First-principles data

strontium palladium arsenide Sr3Pd2As3 (space group No. 63), (010) surface by DFT-r2SCAN → surface energy 0.64 J/m^2
Y2NiP2 (space group P63/mmc), (10-13) surface, no spin by DFT-r2SCAN → surface energy 1.40 J/m^2
silver tantalum selenide Ag3TaSe4 (space group No. 215), (110) surface by r²SCAN+rVV10 → surface energy 0.51 J/m^2
LaAgSe2 (space group P21/c), (11-1) surface by DFT-r2SCAN → surface energy 0.49 J/m^2
DyAlO3 (space group Pnma), (100) surface by DFT-r2SCAN → surface energy 1.74 J/m^2
8H-ZnS(11-22) by DFT-r2SCAN → surface energy 0.73 J/m^2
Ta6Zn7 (space group R-3m), (10-11) surface by DFT-r2SCAN → surface energy 2.41 J/m^2
alpha-Ti3AlC2(0001) by r²SCAN+rVV10 → surface energy 2.31 J/m^2
Mg3Si4O10(O2) (space group No. 9), (010) surface by r²SCAN+rVV10 (remark: perhaps lowered by a distortion) → surface energy 1.38 J/m^2
Nb5Ge4 (space group Pnma), (011) surface by DFT-PBEsol → surface energy 1.84 J/m^2
Li4YAs2 (space group R-3m), (10-17) surface by DFT-PBEsol → surface energy 0.79 J/m^2
Ti-V-W compound TiV4W (space group No. 216), (110) surface by DFT-r2SCAN → surface energy 2.78 J/m^2
indium aluminum sulfide InAlS3 (space group No. 169), (10-10) surface by r²SCAN+rVV10 → surface energy 0.66 J/m^2
zinc beryllium selenide ZnBe2Se3 (space group No. 44), (132) surface by DFT-r2SCAN → surface energy 0.49 J/m^2
Ti-Ir-Ga compound Ti6IrGa (space group No. 200), (210) surface by DFT (LDA) → surface energy 2.28 J/m^2
Mn3TeO6(11-20) (space group No. 148) by DFT-r2SCAN → surface energy 0.78 J/m^2
sodium scandium telluride NaScTe2 (space group No. 166), (10-17) surface by DFT-r2SCAN → surface energy 0.35 J/m^2
Zn2SnGeN4(010) (space group No. 31) by DFT-r2SCAN → surface energy 1.12 J/m^2
cesium ruthenium oxide Cs4RuO5 (space group No. 5), (110) surface by DFT-r2SCAN (remark: may be polar) → surface energy 0.32 J/m^2
ScZr2Ga2 (space group P4/mbm), (221) surface by DFT-r2SCAN → surface energy 1.83 J/m^2
calcium telluride CaTe (space group No. 216), (210) surface by r²SCAN+rVV10 (remark: perhaps lowered by a distortion) → surface energy 0.55 J/m^2
silver magnesium indium sulfide AgMg2InS4 (space group No. 8), (010) surface by DFT-r2SCAN → surface energy 0.52 J/m^2
Nd-Rh-Sn compound Nd2Rh4Sn3 (space group No. 64), (131) surface by DFT-r2SCAN → surface energy 1.25 J/m^2
indium tin sulfide In4SnS4 (space group No. 205), (110) surface by DFT-r2SCAN (remark: perhaps lowered by a distortion) → surface energy 0.67 J/m^2
Mg-Zr-Ga compound MgZr2Ga2 (space group No. 127), (210) surface by DFT-r2SCAN → surface energy 1.77 J/m^2
Hg2BeTe3 (space group Imm2), (010) surface by DFT-r2SCAN → surface energy 0.17 J/m^2
Gd2InSbO7 (space group Imma), (011) surface by DFT-r2SCAN → surface energy 1.15 J/m^2
Hf-Ni-Al compound Hf2NiAl3 (space group No. 166), (02-21) surface by DFT-r2SCAN → surface energy 1.96 J/m^2
barium iron tantalum oxide Ba3FeTa2O9 (space group No. 164), (01-12) surface by DFT-r2SCAN → surface energy 0.99 J/m^2
lutetium manganese gallium silicide Lu3Mn3Ga2Si (space group No. 189), (0001) surface by DFT-r2SCAN → surface energy 1.68 J/m^2
sodium lanthanum selenide NaLaSe4 (space group No. 125), (001) surface by r²SCAN+rVV10 → surface energy 0.43 J/m^2
barium niobium oxide BaNb2O6 (space group No. 20), (021) surface by DFT-r2SCAN → surface energy 1.00 J/m^2